At the r2SCAN ΔSCF level, an O atom (of a hydroxyl; neighbours In at 2.31 Å (which has 4 O), In at 2.40 Å (6 O), In at 2.46 Å (7 O), In at 2.57 Å (6 O); H at 0.976 Å; 0.98 Å from the defect) at interstitial H (charge -1; as a hydroxyl; nearest metals Zn at 2.3 Å, In at 2.5 Å, In at 2.6 Å, In at 2.7 Å and In at 2.9 Å) in melt-quenched amorphous InGaZnO$_4$ (quench rate 270 K/ps) (remark: a learned potential made the glass; metals trap two of the electrons, and in HSE06 such forms are almost never as stable as charge +1; without the cell's charged background, about 0.2 eV higher per unit of positive charge) shows a core-electron binding energy shift ΔCEBE of O 1s from the O mean in the defect-free film of 1.00 eV.